Calculated properties

Task: estimate the r2SCAN with spin–orbit coupling result for pyrophanite (manganese titanate).
Answer: magnetocrystalline anisotropy constant 0.083 MJ/m³ and magneto-crystalline anisotropy energy E_MCA 0.028 meV per magnetic atom

Q: What does r2SCAN+rVV10 give for Rb2HoYSe4 [P2/m, #10]?
A: The electron density-of-states effective mass is 1.2 mₑ, the effective density of states at the conduction band edge at 300 K is 3.2e+19 per cm³, the energy distance from the lowest conduction band to the next is 0.01 eV, the valence-band hole effective mass is 0.72 mₑ, the hole DOS effective mass is 1.4 mₑ and the hole effective density of states (Nv) at 300 K is 4.3e+19 per cm³.